Simulation summary

[PBEsol] Ir5Ta(010) slab (Cmmm, orthorhombic), 11.6 Å film: computed energy band gap = 0.0 eV
[SevenNet-l3i5 (machine-learned potential)] BiInTi6 (Pm-3, cubic), neutral indium vacancy (V_In), 32-atom cell, from the pure elements: formation energy E_f = 2.6 eV
[HSE06] Pt5Ta(110) slab (C2/m, monoclinic), 14.1 Å film: WF = 5.3 eV
[r2SCAN] stannite-type CdCu2GeTe4, substitutional zinc impurity at the copper site (Zn_Cu), 1 in 8: energy of substitution = -0.1 eV